Simulation summary

ordered Mg$_{0.4}$Zn$_{0.6}$S$_{0.2}$Se$_{0.8}$ in R3m was studied in HSE06, where its formation energy equals -1.09 eV atom⁻¹. Within HSE06, GeSn$_{2}$Se$_{6}$ in C2/m (remark: doubtful: it includes the strain energy of another functional's geometry) is found to have a formation energy of -0.29 eV atom⁻¹. PbSnS$_{4}$ in P2$_{1}$/c was studied in r2SCAN, where its formation energy equals -0.31 eV atom⁻¹. Cu$_{3}$NaSe$_{2}$ in P$\bar{3}$m1 was studied in r2SCAN, where its formation energy equals -0.42 eV atom⁻¹. Within PBEsol+D3, ordered BaAgBiSe$_{0.5}$S$_{2.5}$ in Pm (remark: doubtful: it includes the strain energy of another functional's geometry) is found to have a formation energy of -0.96 eV atom⁻¹. Within PET-OMat-S (machine-learned potential), Ba2AuN in R-3m is found to have a formation energy of -0.55 eV atom⁻¹. MgRbAsCl$_{6}$ in P312 was studied in LDA, where its formation energy equals -1.56 eV atom⁻¹. MoSrF$_{6}$ in C2/m was studied in OFR2 (remark: doubtful: it includes the strain energy of another functional's geometry), where its formation energy equals -2.98 eV atom⁻¹.